Calculated properties

According to BEEF-vdW on rev-vdW-DF2 geometries, an ordered monolayer of the carboxylic acid C5H10O2 (R-COOH → RCOO* + ½ H2, R = butyl) on (110) face of bare molybdenum (packing density 4.77 molecules/nm², 1 per supercell) (remark: not checked against measurements; a carboxylate has bent over, and binds through its carbon too) has an energy change per molecule on reaction of the gas with the uncoated surface (negative if energy is released) of -1.88 eV.

According to r²SCAN+rVV10, the reaction O-H* + (O)2HfCl2* → (O)3HfCl* + HCl (later ligand exchange; following O-H* + HfCl4 → O-HfCl3* + HCl and then O-H* + O-HfCl3* → (O)2HfCl2* + HCl; the grafted Hf is bonded to three O of the surface; one surface proton has also moved) on hydroxylated monoclinic HfO2(001), with 7.6 bridging OH per nm² (1.06 nm² cell) (remark: not checked against measurements; may be largely strain) has a reaction energy including product desorption of 1.88 eV, a reaction energy, final state = products on the surface before desorption of 1.51 eV and a product desorption energy of 0.36 eV.

According to r²SCAN + SOC + Boltzmann transport with a constant relaxation time, LuAuIn (P-62m) (r2SCAN structure) (remark: the same calculation in r2SCAN missed its lab check on Hall coefficients for a constant mean free path; so anisotropic that a polycrystal's value can lie far from the mean) has an ordinary Hall effect (OHE) coefficient in a weak a-axis magnetic field at 295 K (negative for electrons) of 1.50 ×10⁻¹⁰ m³/C, an ordinary weak-field Hall coefficient at 295 K with the field along the c axis (negative for electron-like carriers) of 52.1 ×10⁻¹⁰ m³/C and an orientationally averaged weak-field ordinary Hall coefficient at 295 K of 18.4 ×10⁻¹⁰ m³/C.

According to PBEsol ΔSCF on HSE06 geometries, an O atom (bonded to 1 Si at 1.65 Å, 1 Zr at 2.25 Å and 1 Hf at 2.35 Å; 0.9 Å into the amorphous Hf0.5Zr0.5O2 from the interface) in a stack of a-Hf0.5Zr0.5O2/a-SiO2 stack (remark: atoms' shifts narrowly missed their lab check; one small model of the interface) has an O 1s chemical shift from the average binding energy in the bulk-like region of the amorphous Hf0.5Zr0.5O2 of 0.84 eV, an initial-state component of the oxygen 1s chemical shift from the mean peak position inside the amorphous Hf0.5Zr0.5O2 of 0.27 eV and a final-state part of the O 1s CLS (vs. a-Hf0.5Zr0.5O2 interior mean) of 0.57 eV.

According to r²SCAN+rVV10, an unsupported monoclinic θ-Al2O3(100) film (C2/m, 6 cation layers) (orientation referred to a 11.8 Å × 2.9 Å × 5.6 Å cell, 2×1 periodic cell, after adsorption of 2 HCl per 33 Å² on each face) (remark: not checked against measurements; some molecules are loosely bound and turn easily; sensitive to the arrangement of H; the k-mesh can miss a band edge) has an energy from the valence band maximum to the vacuum level (average of both surfaces) of 8.32 eV, an electron affinity E_vac − EC (avg. of both sides) of 3.58 eV and a computed energy band gap (counting any surface states) of 4.7 eV.

At the r²SCAN with semicore states level, an In atom (bonded to 5 O at 2.06 to 2.23 Å) in amorphous InGaZnO4 generated with a cooling rate of 270 K/ps (defect-free, melt-quenched sample 5) (remark: such values missed their lab check, which had only other elements; a learned potential made the glass) shows a ¹¹⁵In quadrupole coupling C_Q (eQV_zz/h) of 406 MHz.

At the LDA on r²SCAN geometries level, the γ-line for a rigid shift of 1/2[1-10] on the (111) plane of Si (Fd-3m) (on the shuffle plane) (remark: not checked against measurements) shows an unstable stacking fault energy γ_usf with in-plane relaxation also allowed of 1436 mJ/m².

According to ωB97X-D3(BJ), gaseous CH2SiH3⁻ (singlet, anion of: silylmethyl radical) has an internuclear separation R(Si–C) of 1.776 Å, a C–H bond length of 1.092 Å, a shortest distance between bonded silicon and hydrogen atoms of 1.513 Å and a maximum Si–H bond length of 1.541 Å.

At the DD-PBE0 + transition-state theory with r²SCAN prefactors level, H interstitial in 1:2:1 (In:Ga:Zn) amorphous In-Ga-Zn oxide (171-atom cell, configuration 1) (remark: a learned potential made the glass; the activation energy is too high, to judge by measurements) shows a diffusion activation energy of the defect (charge state +1, 100–400 °C) of 1.33 eV and a log10 of the diffusion pre-exponential factor D0 in cm²/s, charge state +1, 100 to 400 °C of -1.2.

At the LC-ωPBE-D3(BJ)/SMD//B3LYP-D4 level, the aqueous oxidation of the Si-H bond of Si(NH2)3-H (a cluster model of hydrogen-rich nitride or polysilazane) by peracetic acid (3 additional explicit water molecules, 1 M etchant, stepwise oxidation) (remark: this method missed its lab check; the change with temperature is unreliable; probably overstates the barrier, as another protonated group would leave first) shows a decadic logarithm of the Eyring–Polanyi rate per bond in s⁻¹ at 80 °C with etchant at 1 mol dm⁻³ of 2.7.

At the HSE06-D3//r²SCAN+rVV10 level, H2O on the (111) face of fluorinated bixbyite In2O3 with 10.1 F/nm² (0.56 intact molecules per nm²) (remark: not checked against measurements; one of several forms of this termination; a bond of the surface opens) shows an adsorbate binding energy Eb (more negative = stronger binding) of -1.33 eV.

According to HSE06 (relaxed in HSE06) + transition-state theory with r²SCAN prefactors, hydrogen interstitial (H_i) in amorphous Ga-Zn oxide with Ga:Zn = 2:1 (remark: a learned potential made the glass; the activation energy is too high, to judge by measurements) has a sample-to-sample σ of the diffusion activation energy Ea(D), charge +1, temperature range 100–400 °C of 0.11 eV.

According to HSE06 hybrid DFT, Ba5Al5Pb (P-6m2) (relaxed using the r2SCAN functional) has an a-axis ρ₀λ figure of merit in the constant-mean-free-path approximation of 45.9 ×10⁻¹⁶ Ω m², a ρ₀λ product along c (constant mean free path approximation) of 56.5 ×10⁻¹⁶ Ω m² and a ratio λ/⟨σ⟩ of mean free path to direction-averaged conductivity (constant λ) of 49.0 ×10⁻¹⁶ Ω m².

According to HSE06 on r²SCAN+rVV10 geometries, Ge-doped polar orthorhombic Hf0.5Zr0.5O2 (Pca2₁) with Ge on 9.38% of cation sites (zero stress, single Zr15Hf14Ge3O64 SQS, homogeneous polarization switching via Pbcm, O ions crossing the cation planes) (remark: not checked against measurements) has a polarization reversal barrier of 214.2 meV per formula unit.

According to HSE06+rVV10 on r²SCAN+rVV10 geometries, one Li atom on free-standing monolayer h-BN with a six-atom hole (one ring) (remark: the same calculation in r2SCAN+rVV10 missed its lab check) has an Eb at the lowest-energy site, relative to the free atom (positive = bound) of 3.59 eV and an energy at the most stable site relative to an adatom on the pristine sheet of -3.46 eV.

According to ωB97M-V/SMD//B3LYP-D4 with no outer waters, [Ru(NH3)4(OH)(H2O)]²⁺ in aqueous solution (doublet state, octahedral geometry) has a lowest Wiberg bond order from Ru to ammonia of 0.36, a highest Wiberg bond order from Ru to ammonia of 0.47, a WBI of the Ru–O(hydroxide) bond of 0.70 and a Ru–OH₂ bond order (Wiberg) of 0.26.

At the ωB97M-V//ωB97X-D3(BJ) level, the gas-phase protolysis MoO2I2 + CH3OH → MoO2(CH3O)I + HI shows an Eckart transmission coefficient for the highest-energy transition state at 100 °C of 1.5, an Eckart transmission coefficient for the highest-energy transition state at 200 °C of 1.3, an Eckart transmission coefficient for the highest-energy transition state at 300 °C of 1.2 and an Eckart transmission coefficient for the highest-energy transition state at 400 °C of 1.1.

According to r²SCAN+rVV10, Si0.5Ge0.5(100)-(2×1) with H-capped dimers (one H per dimer atom) and adsorbed HfI4 (0.82 intact molecules per nm²) (remark: not checked against measurements; one random arrangement of the alloy) has an adsorbate binding energy Eb (more negative = stronger binding) of -0.53 eV.

At the DFT (PBEsol) level, monoclinic HfO2, space group P21/c, with Sn substituted on 18.8% of the cation sublattice (relaxed lattice parameters and positions (zero stress), one Hf26Sn6O64 SQS, no configurational averaging) (remark: not checked against measurements) shows a pseudocubic short-axis length of 5.107 Å, an intermediate pseudocubic lattice parameter of 5.152 Å and a long-axis lattice parameter of the pseudocubic cell of 5.307 Å.

According to HSE06 hybrid DFT, a Ga dangling bond (backed by three N) with Ge in place of the Ga near the interface of Al2SiO5 on GaN(0001) (0.8 Å deep in GaN, interface 1, Ga-face (0001) GaN/Al2SiO5) (remark: one site in one model; this method missed its lab check) has a thermodynamic charge-state transition energy (+2/+1) from the valence band top of GaN of 1.15 eV and a thermodynamic charge-state transition energy (+1/0) from the valence band top of GaN of 1.74 eV.

According to HSE06+rVV10 on r²SCAN+rVV10 geometries, one Na atom on defect-free freestanding single-layer 1H-MoS2 (initial adsorption site, periodic layer of 81 atoms per supercell) (remark: the spin state depends on the k-mesh) has a HOMO energy relative to the vacuum level on the atom's side of -3.75 eV and an ε_LUMO relative to E_vac on the atom's side of -3.46 eV.

At the RPBE ΔSCF on r²SCAN+rVV10 geometries level, a surface Al atom (bonded to 6 Ru and Al, and to O of the adsorbate; 0.1 Å above the adsorbate-free surface's top heavy atom) beside intact adsorbed Ti(OMe)4 on bare (110) face of RuAl (at a coverage of 1.00/nm²) (remark: its lab check passed, but had no case like this) shows a XPS chemical shift of Al 2p3/2 from the substrate component of 0.56 eV.

According to HSE06 (partly with r²SCAN force constants) + T-matrix, Pt on C's site in 4H-SiC (P63mc) (4H polytype, quasi-cubic (k) C site, neutral) (remark: not checked against measurements; from a small supercell, whose images affect the defect strongly) has a phonon-scattering resonance frequency f_res of 3.2 THz.

At the binary-encounter-Bethe (BEB) theory on Hartree-Fock orbitals with an ωB97M-V threshold level, gaseous WCl5(PMe3) (name: pentachloro(trimethylphosphine)tungsten) (remark: not checked against measurements; its ionization threshold is unsure; Hartree-Fock's electronic state may differ from DFT's) shows a total EI cross section (70 eV) of 30.6 Å², a total EI cross section (100 eV) of 29.6 Å², a total EI cross section (200 eV) of 23.1 Å², a total EI cross section (500 eV) of 13.4 Å² and a total EI cross section (1000 eV) of 8.07 Å².

At the ωB97M-V/C-PCM//B3LYP-D4 level, the aqueous cleavage of the As-O bond of As(OH)2-OAs(OH)2 (a cluster model of the native oxide of a III-V compound of As) by HF2⁻ (microsolvated by 3 additional H2O, c(etchant) = 1 mol/L, direct path without an adduct) (remark: this method missed its lab check) shows a Gibbs free energy of the reactant complex relative to the separated reactants at 25 °C of -0.6 kJ mol⁻¹, a free-energy barrier from the separated reactants for As–F bond formation and As–O bond cleavage with hydrogen transfer at 25 °C of 49.2 kJ mol⁻¹ and a Gibbs free energy change from the separated reactants to the product complex at 25 °C of 2.1 kJ mol⁻¹.

At the ωB97M-V//ωB97X-D3(BJ) level, the gas-phase dissociation IrCp(C2Me2)(CO)⁺ → IrCp(CO)⁺ + MeC≡CMe (C2Me2: 2-butyne) (remark: not checked against measurements) shows a 0 K dissociation energy of 2.56 eV.

According to ωB97M-V//ωB97X-D3(BJ), gaseous MoF (name: molybdenum monofluoride) has an energy of the relaxed cation relative to the cation at the neutral geometry of -0.06 eV.

According to HSE06-D3(BJ)//r²SCAN+rVV10 with a CCSD(T) cluster correction, the etch step (*N)2(*NH)SiF + NH3(g) → (*N)2SiF(NH2)···*NH2 (NH3 adding across the Si-N back bond (to *NH)) on (0001) face of beta-Si3N4 carrying 6.0 NH2 and 6.0 NH groups per square nanometer (1.50 nm² surface cell) (remark: r2SCAN+rVV10 missed its lab check on barriers; a higher saddle may lie on the way) has a reaction barrier measured from the adsorbed initial state of 2.49 eV, a barrier height relative to the separated reactants of 2.17 eV and a backward activation energy Ea,b of 0.78 eV.

According to r2SCAN meta-GGA, a Zn atom (neighbours O at 1.91, 1.93, 1.99 and 2.00 Å; nearest metal Zn at 2.74 Å; 4.83 Å from the defect) at an O vacancy (charge +1; the missing O was bonded to 2 Ga and 1 Zn; nearest metals Ga at 1.6 Å, Ga at 1.9 Å, Zn at 2.1 Å, Zn at 3.8 Å and Ga at 3.8 Å) in amorphous indium gallium zinc oxide with an atomic ratio of In:Ga:Zn = 1:3:2 (remark: not checked against measurements; a learned potential made the glass; the isotropic part lacks core polarization; this form is never the stable one in HSE06) has a ⁶⁷Zn isotropic hyperfine parameter A_iso of 13.1 MHz, a ⁶⁷Zn hyperfine principal value (smallest in magnitude) of 12.4 MHz, an intermediate-magnitude principal value of the ⁶⁷Zn hyperfine tensor of 12.7 MHz and a ⁶⁷Zn HFC tensor principal value of greatest magnitude of 14.2 MHz.

At the r2SCAN meta-GGA level, Ti-doped polar orthorhombic HfO2 (Pca2₁) with Ti on 6.25% of cation sites (fully relaxed at zero stress, one Hf30Ti2O64 special quasirandom structure, uniform switching path that exchanges the polar and spacer layers) (remark: the same calculation in r2SCAN+rVV10 missed its lab check; real films switch at far lower fields) shows an intrinsic coercive field from max. dE/dP along the path, forward switching of 17.2 MV/cm and an intrinsic switching field from the maximum slope of the energy path, backward of 17.0 MV/cm.

At the r²SCAN-D4/SMD//B3LYP-D4 level, the aqueous cleavage of the B-O bond of B(OH)2-OSi(OH)3 (a cluster model of borosilicate glass) by acetic acid (with 3 extra explicit water molecules and 1 M etchant, via an associative route) (remark: this method missed its lab check) shows an overall free-energy barrier ΔG‡ (25 °C, largest climb from the reactants or any earlier minimum) of 57.7 kJ mol⁻¹ and a decadic logarithm of the Eyring–Polanyi rate per bond in s⁻¹ at 25 °C with etchant at 1 mol dm⁻³ of 2.7.

According to r2SCAN meta-GGA, an O atom (of a hydroxyl; neighbours Zn at 1.97 Å (which has 4 O), In at 2.13 Å (6 O); H at 0.986 Å; 0.99 Å from the defect) at interstitial H (charge +1; as a hydroxyl; nearest metals Zn at 2.6 Å, In at 2.6 Å, In at 2.8 Å, Zn at 2.8 Å and Ga at 3.0 Å) in amorphous indium gallium zinc oxide with an atomic ratio of In:Ga:Zn = 1:1:2 (remark: not checked against measurements; a learned potential made the glass; without the cell's charged background, about 0.2 eV higher per unit of positive charge; with the core hole its sign may differ) has a ΔEB(O 1s, initial state) with respect to the pristine-film O average of 0.41 eV and an initial-state O 1s core-level binding energy shift relative to the same atom in the defect-free structure of 0.62 eV.